Simulation summary

CH4 adsorbed on amorphous Al2O3 with 7.2 OH per nm² (coverage 0.90 per nm², intact) was studied in RPA+rSE@PBEsol//r2SCAN+rVV10 (remark: not checked against measurements; one small patch, and a learned potential made the glass; the surface is metastable, as it has a lower form), where its adsorption energy (negative if bound) equals -0.19 eV.

Within DFT (r2SCAN), an O vacancy with added 2 H near the interface of orthorhombic Hf0.5Zr0.5O2(100) on amorphous SiO2 (0.3 Å into the orthorhombic Hf0.5Zr0.5O2 from interface 1) (remark: one site in one model; the passivant doesn't stay bonded at the defect; not checked against measurements) is found to have a binding energy (positive if bound) relative to 2 separate atoms of interstitial H 2.8 Å into the amorphous SiO2 (Fermi level at the VBM of orthorhombic Hf0.5Zr0.5O2) of -0.02 eV.

Within r2SCAN ΔSCF on r2SCAN+rVV10 geometries, a C atom (bonded to 2 H and 2 C; C-C 1.52 to 1.53 Å) of intact adsorbed BuOH on dehydrated a-SiO₂ (strained, exposed Si sites, 1.4 free OH nm⁻²) (coverage 0.69 per nm²) (remark: its lab check passed, but had no case like this; one small patch, and a learned potential made the glass; the surface is metastable, as it has a lower form) is found to have a core-level C 1s binding energy (from the vacuum level of the adsorbate-free surface, calibrated to one measured line) of 290.77 eV.

Within DFT (PBEsol), perovskite SrTiO₃ with 2 Al substituting for Ti and 1 O vacancy per 4 formula units (lowest arrangement found, stress-free, space group P4/mmm, pseudocubic axes a ≤ b ≤ c, single domain at 0 K and fixed strain) (remark: the same calculation in r2SCAN+rVV10 missed its lab check; omits the quantum motion that keeps real SrTiO3 non-polar) is found to have a permittivity between fields of ±1 MV/cm (along c) of 79.6, a polarization induced by 1 MV/cm (along c) of 6.96 μC/cm² and an energy density stored at 1 MV/cm (along c) of 3.28 J/cm³.

O interstitial in amorphous In-Ga-Zn-O (In:Ga:Zn = 3:1:2) (at a site where it rests at charge 0 as a peroxide ion, with O bonded to Ga at 1.95 Å, Zn at 2.38 Å, and O bonded to Zn at 1.98 Å, In at 2.40 Å, In at 2.50 Å) was studied in DD-PBE0 (remark: a learned potential made the glass; not checked against measurements, and a related check on crystals missed; one site in one model; includes a lasting rearrangement of the glass), where its transition level below conduction band (0/-2) equals 0.98 eV and its transition level above valence band (0/-2) equals 2.12 eV.

Al(CH3CH(CH2)CH3)2(CH3) adsorbed on Al-terminated Al3Ta(110) was studied in RPBE//rev-vdW-DF2 (remark: the same calculation in rev-vdW-DF2 missed its lab check; a bond is so stretched that an adsorbate may be little more than its pieces), where its adsorption energy (negative if bound) equals 0.05 eV and its formation energy (against Al(s), CH4(g) and H2(g)) equals 7.17 eV.

A hydroxyl's O at interstitial H (charge +1) in amorphous In-Ga-Zn oxide (In:Ga:Zn = 4:2:3) was studied in LAK with a full core hole on r2SCAN geometries (remark: such values missed their lab check; a learned potential made the glass; some sites aren't minima in HSE06; some sites include a lasting rearrangement of the glass), where its centroid of the O K-edge absorption (over 528 to 548 eV, with 1 eV broadening, calibrated to ZnO's measured peak, mean over 16 sites) equals 539.36 eV, its centroid of the O K-edge absorption (over 528 to 548 eV, with 1 eV broadening, calibrated to ZnO's measured peak, lowest of 16 sites) equals 538.92 eV, its centroid of the O K-edge absorption (over 528 to 548 eV, with 1 eV broadening, calibrated to ZnO's measured peak, highest of 16 sites) equals 539.74 eV, its scatter (1σ) of the centroid of the O K-edge absorption (over 16 sites) equals 0.22 eV, its centroid of the O K-edge absorption (over 528 to 548 eV, with 1 eV broadening, calibrated to ZnO's measured peak, mean over the 3 sites where it's bonded to 2 In and 1 Zn) equals 539.59 eV and its centroid of the O K-edge absorption (over 528 to 548 eV, with 1 eV broadening, calibrated to ZnO's measured peak, mean over the 6 sites where it's bonded to 1 In and 2 Zn) equals 539.26 eV.

the gas-phase electron-impact dissociative ionization MoS₃ + e⁻ → S⁺ + MoS₂ + 2e⁻ was studied in r2SCAN-D4//ωB97X-D3(BJ) (remark: not checked against measurements), where its thermochemical threshold energy at 0 K equals 14.75 eV.